Q: What does r2SCAN give for Ir1 Nb1 Ta2 (P4$_2$/mmc)?
A: The reflectance at 450 nm is 66 %, the reflectance at 550 nm is 63 %, the reflectance at 633 nm is 62 % and the reflectance at 650 nm is 62 %.

Q: What does r2SCAN give for La4 Pd5 Rh2 (P2/m)?
A: The reflectance at 450 nm is 47 %, the reflectance at 550 nm is 48 %, the reflectance at 633 nm is 49 % and the reflectance at 650 nm is 49 %.

Q: What does r2SCAN give for CrB-type YbSi (Cmcm)?
A: The reflectance at 450 nm is 38 %, the reflectance at 550 nm is 39 %, the reflectance at 633 nm is 35 % and the reflectance at 650 nm is 36 %.

Task: estimate the r2SCAN result for Pd8 Ti1 Zn2 (C2/m).
Answer: reflectance at 450 nm 63 %, reflectance at 550 nm 67 %, reflectance at 633 nm 67 % and reflectance at 650 nm 67 %

Q: What does r2SCAN give for Bi1 In7 Rb2 (P$\bar{4}$m2)?
A: The reflectance at 450 nm is 53 %, the reflectance at 550 nm is 55 %, the reflectance at 633 nm is 59 % and the reflectance at 650 nm is 59 %.

Task: estimate the r2SCAN result for Li15Si4 (I-43d).
Answer: reflectance at 450 nm 39 %, reflectance at 550 nm 43 %, reflectance at 633 nm 40 % and reflectance at 650 nm 40 %

Q: What does r2SCAN give for ScNiB2 (Pnma)?
A: The reflectance at 450 nm is 45 %, the reflectance at 550 nm is 55 %, the reflectance at 633 nm is 63 % and the reflectance at 650 nm is 63 %.

Q: What does r2SCAN give for ordered Mg$_{2.5}$Zn$_{0.5}$In$_4$ (I$\bar{4}$)?
A: The reflectance at 450 nm is 85 %, the reflectance at 550 nm is 83 %, the reflectance at 633 nm is 83 % and the reflectance at 650 nm is 83 %.

Task: estimate the r²SCAN+rVV10 result for In3SnBi4 (C2/m).
Answer: reflectance at 450 nm 73 %, reflectance at 550 nm 76 %, reflectance at 633 nm 75 % and reflectance at 650 nm 75 %

Q: What does r2SCAN give for TaIrZn2 (Pmmn)?
A: The reflectance at 450 nm is 45 %, the reflectance at 550 nm is 53 %, the reflectance at 633 nm is 55 % and the reflectance at 650 nm is 55 %.

Task: estimate the r2SCAN result for Fe3Au2 (I4/mmm).
Answer: reflectance at 450 nm 55 %, reflectance at 550 nm 57 %, reflectance at 633 nm 63 % and reflectance at 650 nm 65 %

Task: estimate the r2SCAN result for Fe1 Ni1 Sc1 Si2 (I$\bar{4}$m2).
Answer: reflectance at 450 nm 39 %, reflectance at 550 nm 46 %, reflectance at 633 nm 49 % and reflectance at 650 nm 49 %

Q: What does r2SCAN give for Al4 Au4 Sr3 (I$\bar{4}$3m)?
A: The reflectance at 450 nm is 58 %, the reflectance at 550 nm is 58 %, the reflectance at 633 nm is 59 % and the reflectance at 650 nm is 59 %.

Task: estimate the r2SCAN result for ZrPtAl (P-62c).
Answer: reflectance at 450 nm 51 %, reflectance at 550 nm 59 %, reflectance at 633 nm 55 % and reflectance at 650 nm 55 %

Task: estimate the r2SCAN result for Ga2 Ru4 Sc1 Zn1 (P4/mmm).
Answer: reflectance at 450 nm 48 %, reflectance at 550 nm 39 %, reflectance at 633 nm 45 % and reflectance at 650 nm 47 %

Q: What does r2SCAN give for PtZnIn (F-43m)?
A: The reflectance at 450 nm is 60 %, the reflectance at 550 nm is 79 %, the reflectance at 633 nm is 86 % and the reflectance at 650 nm is 86 %.